Computed values

Q: What does LDA give for WSiGe (space group P3_212) ([0001] axis strained uniaxially by -0.75%)?
A: The calculated band gap is 0.0 eV.